{"compound": "Hf₄AuGeN₂(112̄0)", "space_group": "P6̄m2, no. 187", "system": "6.4 Å film", "method": "LDA", "remark": "doubtful: it includes the strain energy of another functional's geometry", "γ_surf [J/m^2]": 2.26}
{"compound": "ZnTiNb₂O₈", "space_group": "P2, no. 3", "system": "Cd_Zn, 1 in 4", "method": "PET-OMat-S (machine-learned potential)", "energy of substitution [eV]": 0.64}
{"compound": "δ-Al₃Ni₂", "space_group": "P3̄m1, no. 164", "method": "vdW-DF3-opt2", "density of states within about 0.4 eV of the Fermi energy [states/eV per atom]": 0.286}
{"compound": "LN (LiNbO₃)", "space_group": "Pm, no. 6", "expt.": "LiNbO3 (phase not stated): band gap = 4.19 eV (6 K, indirect, optical absorption)", "method": "LDA", "theoretical largest eigenvalue gap in the neighborhood of the Fermi level [eV]": 1.835, "theoretical HOMO-LUMO energy gap ΔE_HL [eV]": 1.835}
{"compound": "Mg₅In₂Sn₂(001)", "space_group": "C2/m, no. 12", "system": "6.2 Å film", "method": "PBEsol", "theoretical band gap [eV]": 0.00}
{"compound": "Fe₃In", "space_group": "P6₃/mmc, no. 194", "system": "neutral Fe_In, 24-atom cell", "method": "r2SCAN", "density of states within about 0.4 eV of the Fermi energy [states/eV per atom]": 0.624, "spin polarisation near the Fermi level [%]": -49.01, "net spin magnetization integrated over the cell [μ_B]": 51.6, "highest spin moment of any atom [μ_B]": 3.053}
{"compound": "germania (GeO₂)", "space_group": "Pna2₁, no. 33", "system": "(010)-oriented surface, 14.3 Å film", "method": "BEEF-vdW", "remark": "doubtful: it includes the strain energy of another functional's geometry", "γ_surf [J/m^2]": 1.32}
{"compound": "NbW₂Mo(110)", "space_group": "F4̄3m, no. 216", "system": "11.2 Å film", "method": "MACE-MPA-0 (machine-learned potential)", "γ_surf [J/m^2]": 2.94}
{"compound": "Sc₃IrGa₂Al₃(101̄0)", "space_group": "P6̄2m, no. 189", "system": "11.5 Å film", "method": "r2SCAN", "nearest-neighbor distance averaged over all atoms [Å]": 2.637, "slab thickness d between the centres of the outermost atoms [Å]": 10.29, "minimum distance between any two atoms [Å]": 2.572}
{"compound": "In₄GaAs₂Sb₃", "space_group": "Imm2, no. 44", "method": "HISS", "theoretical band gap [eV]": 0.37}
{"compound": "Na₂AgAsS₄(100)", "space_group": "I4̄, no. 82", "system": "3.5 Å film", "method": "HSE06", "nearest-neighbor distance averaged over all atoms [Å]": 2.378, "slab thickness d between the centres of the outermost atoms [Å]": 2.655, "minimum distance between any two atoms [Å]": 2.151}
{"compound": "MgCr₅Se₈", "space_group": "F4̄3m, no. 216", "method": "OFR2", "remark": "doubtful: the average over energy may be far from the value at the Fermi level itself, and can even change the other way", "density of states within about 0.4 eV of the Fermi energy [states/eV per atom]": 0.294}
{"compound": "Cs₂KMoBrCl₅", "space_group": "I4mm, no. 107", "method": "LDA", "net magnetic moment μ [μB per atom]": 0.30}
{"compound": "BaCu₂Sb₂Se₆", "space_group": "P1̄, no. 2", "method": "HSE06", "theoretical largest eigenvalue gap in the neighborhood of the Fermi level [eV]": 1.096, "theoretical HOMO-LUMO energy gap ΔE_HL [eV]": 1.096}
{"compound": "Mg2ScPd3", "space_group": "P4/mmm", "system": "neutral Pd vacancy (next to 8 Mg and 6 Pd), 48-atom cell, from the pure elements", "method": "PBEsol", "defect formation energy [eV]": 1.46}
{"compound": "Ta₃Nb₂VAs₃P₃", "space_group": "C2, no. 5", "system": "Ge_As (next to 2 Nb and 4 Ta), 16.7% Ge", "method": "r2SCAN", "cell length a [Å]": 4.770, "b-axis length [Å]": 11.49, "lattice constant c [Å]": 7.531, "average distance from the dopant site to its 6 nearest neighbors [Å]": 2.600, "change in average atomic volume [%]": 0.117}